Computed values

Task: estimate the MACE-MPA-0 (machine-learned potential) result for an α′-CoFe(110) slab (film 4.0 angstroms in thickness).
Answer: surface energy 2.27 J/m2

Q: What does DFT (PBE) give for the (001) surface of Fe3Ni4 (C2/m) (11.6 Å film)?
A: The surface energy is 2.11 J/m2.

Task: estimate the r2SCAN meta-GGA result for a Cd₂MgSeTe₂(112̄0) slab (P3m1) (film 4.5 angstroms in thickness).
Answer: surface energy 0.27 J/m2

Task: estimate the DFT (PBE) result for the (11-20) surface of LiBaBi (P-6m2) (7.3 Å film) (remark: doubtful: it includes the strain energy of another functional's geometry).
Answer: surface energy 0.62 J/m2

Q: What does r2SCAN meta-GGA give for the (100) surface of TiVO4 (Pmn21) (8.7 Å film) (remark: doubtful: it includes the strain energy of another functional's geometry)?
A: The surface energy is 1.25 J/m2.

Task: estimate the DFT (PBE) result for an ordered Hf₀.₂Ti₀.₈N(001) slab (I4/m) (film 4.3 angstroms in thickness).
Answer: surface energy 1.34 J/m2

Q: What does DFT (PBE) give for a zincblende NNb(110) slab (film 6.7 angstroms in thickness)?
A: The surface energy is 0.65 J/m2.

Q: What does DFT (PBEsol) give for a GeO₂(001) slab (I4₁/amd) (film 11.4 angstroms in thickness)?
A: The surface energy is 1.89 J/m2.

Q: What does DFT (PBE) give for a B₁₂Zr(001) slab (Fm3̄m) (film 3.7 angstroms in thickness) (remark: doubtful: it includes the strain energy of another functional's geometry)?
A: The surface energy is 3.66 J/m2.

Task: estimate the DFT (PBEsol) result for a rocksalt MgSe(001) slab (Fm3̄m) (film 8.2 angstroms in thickness).
Answer: surface energy 0.43 J/m2

Q: What does DFT (PBE) give for a rocksalt NZr(001) slab (film 4.6 angstroms in thickness)?
A: The surface energy is 1.41 J/m2.

Q: What does BLYP give for a MoNiSi(110) slab (F4̄3m) (film 3.9 angstroms in thickness) (remark: doubtful: it includes the strain energy of another functional's geometry)?
A: The surface energy is 1.24 J/m2.